HSE06 hybrid DFT gives V2WMo2 [R-3m] a theoretical bandgap energy of 0.00 eV.
HISS predicts that NbCu2Al [P63/mmc] has a theoretical bandgap energy of 0.00 eV.
TM predicts that BeZn2CdTe4 [P-42m] has a mean atomic volume of 27.8 A^3/atom.
DFT (PBEsol) predicts that α-MoB has an average DOS within approximately ±0.2 eV of the Fermi level of 0.333 states/eV per atom.
r2SCAN meta-GGA predicts that Fr2CdH4 [I4/mmm] (remark: doubtful: two programs disagree under PBEsol) has a softest optical mode frequency at q = 0 (negative if unstable) of -133.1 cm⁻¹.
DFT (PBEsol) gives IrAl2 [Immm] a ν_H of 0.243, a longitudinal acoustic velocity (polycrystalline average) of 6.013 km/s, an isotropic aggregate V_S of 3.503 km/s and a Debye temperature Θ_D from the average sound velocity of 480.4 K.
PET-OMat-S (machine-learned potential) predicts that Cd2HgZn3S6 [P3m1] has a bulk modulus of 58 GPa.
vdW-DF-cx predicts that Rh3Sb [I4/mmm] has a ΔH_f of -0.19 eV/atom.
r2SCAN meta-GGA predicts that TiNi5 [Cmmm] has a longest Ni–neighbour distance in the first coordination sphere of 2.532 Å.
DFT (PBEsol) predicts that SrMgZn3 [I-4m2] has a bulk modulus of 47 GPa.
rVV10 gives NiMgS2 [P-4m2] (remark: doubtful: the cell is unstable against strain in DFT) an elastic stiffness constant C11 of 61.75 GPa, an elastic stiffness constant C12 of 79.90 GPa, an elastic stiffness constant C13 of 14.42 GPa, an elastic stiffness constant C33 of 25.36 GPa and an elastic stiffness constant C44 of 5.34 GPa.
HSE06 hybrid DFT gives CsScS2 [P63/mmc] (-4.5% uniaxial strain along [1-100]) an average transverse strain of 1.099 %.
r2SCAN+D4 predicts that Cd2Mg2S3Se [Pmm2] (at 3 GPa) has a static ε_r of 7.2.
PET-OMat-S (machine-learned potential) predicts that WNb2Mo3 [Cmmm] has a bulk modulus of 231 GPa.
SCAN predicts that Fe2AlSi [P4/mmm] (-3.6% biaxial strain in the (100) plane) has a mean atomic volume of 10.1 A^3/atom.
MACE-MPA-0+D3(BJ) (machine-learned potential) predicts that BaPbI [R-3m] (+2% uniaxial strain along [11-20]) has a softest optical mode frequency at q = 0 (negative if unstable) of 35.49 cm⁻¹.